Computed values

* NiRh3Ir12 (P4/mmm): r²SCAN product of resistivity and electron mean free path along the least favourable axis 7.34 ×10⁻¹⁶ Ω m², degree of spin polarization of the current -21 %
* C34H28CaN2O8P2 (C2): r2SCAN+SOC r2SCAN gap with SOC 2.86 eV